DFT results

When Co at the Σ17 (410)[001] symmetric tilt grain boundary in fcc Cu (substituting for Cu, 3.79 solute atoms per nm²) is calculated with DFT (r2SCAN), the closest Co-Cu approach is 2.58 Å, the Bader partial charge on the Co solute is 0.33 e, the GB expansion along the plane normal, referenced to the clean GB is 0.01 Å and the μ(Co solute) is 1.98 μB.